K1 P1 Sn1 (#186); WC; CBM effective mass: 0.13 m₀
stannite-type CuMn2InSe4, -1% [110] uniaxial strain; r2SCAN+rVV10; CBM effective mass: 0.23 m₀
C8H12S4 (#2), 3 GPa; LDA; CBM effective mass: 1.88 m₀
In2SnI4 (C2/m); SG4 (remark: doubtful); CBM effective mass: 0.39 m₀